First-principles data

At the r2SCAN meta-GGA level, the Ti₃W₂Zn(110) surface [P4/mmm] (4.5 Å film) shows a mean distance to the nearest neighbour of 2.560 Å, a distance between the film's outermost nuclei of 2.253 Å and a shortest distance between two atoms of 2.520 Å. According to r2SCAN meta-GGA, the YScSn(001) surface [P4/nmm] (8.1 Å film) has a mean distance to the nearest neighbour of 3.131 Å, a distance between the film's outermost nuclei of 5.406 Å and a shortest distance between two atoms of 3.114 Å. According to r2SCAN meta-GGA, the (10-10) surface of Sc3Pt3CuGe2 [P-62m] (11.4 Å film) has a mean distance to the nearest neighbour of 2.564 Å, a distance between the film's outermost nuclei of 10.17 Å and a shortest distance between two atoms of 2.503 Å. According to DFT (PBEsol), a thin film exposing the (110) face of La₄Sc (about 8 Å thick ({100} on the underlying cubic axes), with Lu for the outermost La) has a mean distance to the nearest neighbour of 3.244 Å, a height between the outermost atoms of 4.485 Å and a distance from a replaced site to the nearest atom of the rest of the film of 3.180 Å. At the DFT (PBEsol) level, the (110) surface of VIrCoAl [F-43m] (4.2 Å film) shows a mean distance to the nearest neighbour of 2.365 Å, a distance between the film's outermost nuclei of 2.481 Å and a shortest distance between two atoms of 2.257 Å. At the r2SCAN meta-GGA level, the Hf₅In₃(110) surface [P4/mmm] (8.7 Å film) shows a mean distance to the nearest neighbour of 3.034 Å, a distance between the film's outermost nuclei of 6.838 Å and a shortest distance between two atoms of 2.995 Å. According to r2SCAN meta-GGA, the beta-diniobium carbide(112̄0) surface [P3̄1m] (8.1 Å film) has a mean distance to the nearest neighbour of 2.132 Å, a distance between the film's outermost nuclei of 6.858 Å and a shortest distance between two atoms of 2.043 Å. At the r2SCAN meta-GGA level, the IrRhNi₂(100) surface [I4̄m2] (3.6 Å film) shows a mean distance to the nearest neighbour of 2.444 Å, a distance between the film's outermost nuclei of 2.004 Å and a shortest distance between two atoms of 2.412 Å. According to r2SCAN meta-GGA, the Ta₂WMoP₄(112̄0) surface [P6̄m2] (6.5 Å film) has a mean distance to the nearest neighbour of 2.416 Å, a distance between the film's outermost nuclei of 5.176 Å and a shortest distance between two atoms of 2.366 Å. According to r2SCAN meta-GGA, the (001) surface of Ti4Nb2Mo [P-1] (6.0 Å film) has a mean distance to the nearest neighbour of 2.607 Å, a distance between the film's outermost nuclei of 4.758 Å and a shortest distance between two atoms of 2.590 Å. At the HSE06 hybrid DFT level, the alpha-yttrium fluorosulfide(100) surface (9.3 Å film) shows a mean distance to the nearest neighbour of 2.466 Å, a distance between the film's outermost nuclei of 9.393 Å and a shortest distance between two atoms of 2.200 Å. At the r2SCAN meta-GGA level, the Sc₄AgZn₅(110) surface [P4/mmm] (4.6 Å film) shows a mean distance to the nearest neighbour of 2.719 Å, a distance between the film's outermost nuclei of 2.912 Å and a shortest distance between two atoms of 2.582 Å. According to r2SCAN meta-GGA, the (010) surface of V11Cr [Cmmm] (18.8 Å film) has a mean distance to the nearest neighbour of 2.510 Å, a distance between the film's outermost nuclei of 16.67 Å and a shortest distance between two atoms of 2.431 Å. According to HSE06 hybrid DFT, a (110) slab of InAsO₄ (indium arsenate) [I4₁/amd] (9.7 Å film) has a mean distance to the nearest neighbour of 1.779 Å, a distance between the film's outermost nuclei of 9.228 Å and a shortest distance between two atoms of 1.688 Å. According to r2SCAN meta-GGA, the NbCoP(010) surface [Pnma] (7.1 Å film) has a mean distance to the nearest neighbour of 2.301 Å, a distance between the film's outermost nuclei of 5.545 Å and a shortest distance between two atoms of 2.167 Å. At the r2SCAN meta-GGA level, the (110) surface of LaSc2Ni [P4/mmm] (11.4 Å film) shows a mean distance to the nearest neighbour of 2.740 Å, a distance between the film's outermost nuclei of 9.302 Å and a shortest distance between two atoms of 2.508 Å. At the r2SCAN meta-GGA level, the (101) surface of CsRu2As2 [I4/mmm] (3.9 Å film) shows a mean distance to the nearest neighbour of 2.635 Å, a distance between the film's outermost nuclei of 2.720 Å and a shortest distance between two atoms of 2.335 Å. At the r2SCAN meta-GGA level, the (001) surface of Ti3CoSi2 [Pnnm] (11.2 Å film) shows a mean distance to the nearest neighbour of 2.413 Å, a distance between the film's outermost nuclei of 9.509 Å and a shortest distance between two atoms of 2.232 Å. According to r2SCAN meta-GGA, the ZrAu₃(100) surface [Pmmn] (9.6 Å film) has a mean distance to the nearest neighbour of 2.824 Å, a distance between the film's outermost nuclei of 7.414 Å and a shortest distance between two atoms of 2.789 Å. According to r2SCAN meta-GGA, the (110) surface of RhPt5 [P4/mmm] (3.9 Å film) has a mean distance to the nearest neighbour of 2.671 Å, a distance between the film's outermost nuclei of 1.909 Å and a shortest distance between two atoms of 2.587 Å. According to r2SCAN meta-GGA, the TaPd₈(100) surface [I4/mmm] (16.5 Å film) has a mean distance to the nearest neighbour of 2.702 Å, a distance between the film's outermost nuclei of 15.11 Å and a shortest distance between two atoms of 2.670 Å. At the r2SCAN meta-GGA level, the (110) surface of Nb2WMo [P4/mmm] (9.0 Å film) shows a mean distance to the nearest neighbour of 2.729 Å, a distance between the film's outermost nuclei of 6.755 Å and a shortest distance between two atoms of 2.711 Å. According to r2SCAN meta-GGA, the LaBi₃(100) surface [I4/mmm] (7.1 Å film) has a mean distance to the nearest neighbour of 3.347 Å, a distance between the film's outermost nuclei of 5.313 Å and a shortest distance between two atoms of 3.175 Å. According to HSE06+D3, a sheet of Sb2S3 [P21/c] (4 layers) has a mean distance to the nearest neighbour of 2.444 Å, a height between the outermost atoms of 18.08 Å and a mean spacing of the layers of 5.087 Å.